DFT results

According to r2SCAN+rVV10, Ni2SbTe2 (space group P63/mmc) has a percent change of axes for 1 percent of volume (a) of 0.07 and a percent change of axes for 1 percent of volume (c) of 0.85.
At the HSE06 + spin-orbit coupling level, conduction-band electrons in KNa₃WO₅ (potassium sodium tungsten oxide) (space group C2/m) (remark: The electrons are so heavy that they may hop rather than move in bands, which the calculation assumes) shows a Seebeck coefficient at 600 K (doping 1e+18 per cm³) of -802 μV/K, a Seebeck coefficient at 600 K (doping 1e+19 per cm³) of -604 μV/K, a Seebeck coefficient at 600 K (doping 1e+20 per cm³) of -405 μV/K and a Seebeck coefficient at 600 K (doping 1e+21 per cm³) of -205 μV/K.
At the r2SCAN + spin-orbit coupling level, electrons in AlTe (space group P63/mmc) (remark: The undoped crystal's own electrons and holes change the coefficient by 10 μV/K or more up to 10¹⁸ per cm³ at 900 K, and the second set's often at heavier doping and lower temperature too. Those values hang on the gap, and on giving electrons and holes the same relaxation time. r2SCAN usually makes a gap too narrow. HSE06 gives these bands a gap of 1.38 eV) shows a Seebeck coefficient at 300 K (doping 1e+18 per cm³) of -538 μV/K, a Seebeck coefficient at 300 K (doping 1e+19 per cm³) of -345 μV/K, a Seebeck coefficient at 300 K (doping 1e+20 per cm³) of -174 μV/K and a Seebeck coefficient at 300 K (doping 1e+21 per cm³) of -41 μV/K.
At the r2SCAN level, Ba5Ir2O9 (space group P321) (at 300 K) shows a frequency below which heat is carried in 100 nm grains (50%) of 45 cm-1 and a frequency below which heat is carried in 100 nm grains (90%) of 160 cm-1.
At the r2SCAN+rVV10 and r2SCAN level, LiOH·H₂O (space group C2/m) shows an electron Frohlich coupling of 1.98, an electron polaron binding of 211 meV, an electron polaron mass of 0.81 m_e, a hole Frohlich coupling of 5.82 and a mean longitudinal polar phonon of 104 meV.
At the r2SCAN level, the Mg 2p level in corundum-type Mg₄Ta₂O₉ (reference: magnesium, in space group 194) shows a binding energy from the valence band top of 47.64 eV, a binding energy shift of -1.86 eV, an initial state part of the shift of -4.09 eV and a screening part of the shift of 2.22 eV.
According to r2SCAN, thallous phosphate (space group P6₃) (remark: signs depend on the cell's orientation) has a second-harmonic coefficient (d33) of -11.6 pm/V and a second-harmonic coefficient (d31) of 2.73 pm/V.
At the r2SCAN+rVV10 level, vacancy-ordered double perovskite Cs2SnCl6 (space group Fm-3m) shows a highest phonon frequency of 323 cm-1, a highest longitudinal phonon frequency at gamma of 322 cm-1, a mean phonon frequency of 141 cm-1, a Debye temperature of the mean phonon frequency of 270 K, a widest phonon gap of 51 cm-1 and a zero point energy of 26.2 meV/atom.
At the r2SCAN + spin-orbit coupling level, conduction-band electrons in MgAlO(PO₄) (space group P2₁/c) shows a highest power factor over relaxation time (300 K) of 2.9 ×10¹⁰ W/(m K² s), a highest power factor over relaxation time (600 K) of 8.1 ×10¹⁰ W/(m K² s) and a highest power factor over relaxation time (900 K) of 15 ×10¹⁰ W/(m K² s).
According to r2SCAN, WZ gallium arsenide has a mean linear thermal expansion (100 K) of 2.9 ppm/K, a mean linear thermal expansion (200 K) of 5.7 ppm/K, a mean linear thermal expansion (300 K) of 6.5 ppm/K, a mean linear thermal expansion (400 K) of 6.8 ppm/K, a mean linear thermal expansion (500 K) of 7.0 ppm/K and a mean linear thermal expansion (700 K) of 7.1 ppm/K. In the lab, GaAs (F-43m) shows a linear thermal expansion coefficient of 5.7 10⁻⁶/K (293 to 473 K).
At the r2SCAN+U and HSE06 level, NaVSi₂O₆ pyroxene shows a static permittivity of 7.8.
According to r2SCAN+U, Co2TeO3 (space group C2/c) (at 600 K) has a lattice thermal conductivity within one 100 nm grain (a) of 3.1 W/(m K), a lattice thermal conductivity within one 100 nm grain (b) of 1.1 W/(m K) and a lattice thermal conductivity within one 100 nm grain (c) of 2.0 W/(m K).